Simulation summary

C6H6CdN8O4 in C2/c by r2SCAN+rVV10 => second-order elastic constant C44 12.7 GPa, second-order elastic constant C55 11.5 GPa, second-order elastic constant C66 11.6 GPa, second-order elastic constant C15 9.0 GPa, second-order elastic constant C25 0.6 GPa, second-order elastic constant C35 4.3 GPa
C14H12InN5O8 in Aea2 by r2SCAN+rVV10 shifted to the HSE06 gap => refractive index along the a axis at 589 nm 1.70, refractive index along the b axis at 589 nm 1.73, refractive index for 589 nm light polarised parallel to the c-axis 1.73
CaCo3(P2O7)2 in P21/c by r2SCAN+U => magnetization M 0.00 μB per atom
TlIF4 in C2/c by r2SCAN => distance to the convex hull 66 meV per atom, E_coh 2.76 eV atom⁻¹, density ρ 5.13 g/cm³, formation energy with SOC -1.587 eV atom⁻¹
AgAu in I41/amd by r2SCAN => g(EF) 0.25 per eV per atom
Cu5Al2 in Cccm by r2SCAN => Cu 3d orbital occupancy per atom 9.7, band center ε_3d − EF of occupied Cu states -3.51 eV, Al 3p orbital occupancy per atom 2.6, band center ε_3p − EF of occupied Al states -3.84 eV
Y8C3Se4S in R-3m by r2SCAN => Y 4d orbital occupancy per atom 1.9, C 2p orbital occupancy per atom 3.4, band center ε_2p − EF of occupied C states -2.04 eV, Se 4p orbital occupancy per atom 4.7, band center ε_4p − EF of occupied Se states -4.28 eV, S 3p orbital occupancy per atom 4.6
Bi(TeO3)F in P21/m by r2SCAN => Bader partial charge averaged over Bi sites 2.14 e, Bader partial charge averaged over Te sites 2.34 e, Bader partial charge averaged over O sites -1.24 e, Bader partial charge averaged over F sites -0.78 e
Nb4SnC2Te in P-6m2 by r2SCAN => resistivity–mean free path product along the worst axis 28.9 ×10⁻¹⁶ Ω m²
CaYAsSe in R3m by r2SCAN+rVV10 shifted to the HSE06 gap => n(E ⊥ c) at 589 nm 3.62, refractive index for 589 nm light polarised parallel to the c-axis 3.35
ordered Y3GeTe0.5Se1.5 in C2/m by r2SCAN+rVV10 => minimum yttrium–germanium bond distance d_min 2.82 angstrom, minimum yttrium–selenium bond distance d_min 2.85 angstrom, minimum yttrium–tellurium bond distance d_min 3.04 angstrom
Ca3Ti2O7 in Pbcn by r2SCAN => Bader partial charge averaged over Ca sites 1.59 e, Bader partial charge averaged over Ti sites 2.32 e, Bader partial charge averaged over O sites -1.35 e
MgIrCuZn in Pmmm by r2SCAN => unscreened free-carrier plasma energy ħω_p 5.72 eV, lowest of the three principal unscreened plasma energies 5.20 eV, energy of the lowest plasmon mode 17.05 eV, negative of the ratio of the real to the imaginary part of the permittivity at 633 nm 0.26, αs (opaque sample) 37 %, fraction of daylight transmitted by a 10-nm-thick film 30 %
Mg3Pt12Ge in P4/mmm by r2SCAN => PDOS(EF) of platinum 5d orbitals per eV per atom of Pt 0.88, PDOS(EF) of germanium 4s orbitals per eV per atom of Ge 0.076, PDOS(EF) of germanium 4p orbitals per eV per atom of Ge 0.17
Fe3NiP2 in Pmc21 by r2SCAN => g(EF) 0.39 per eV per atom
Ba2Mg3In4Al in P-4m2 by r2SCAN (remark: metallic, and in good metals electrons carry most of the heat) => Pugh's ratio B/G 1.67, longitudinal wave speed cL 3.76 km/s, transverse elastic wave velocity vt 2.17 km/s, Debye sound velocity vD 2.41 km/s, θ_Debye 234 K, minimal lattice thermal conductivity (k_min) 0.48 W/(m·K)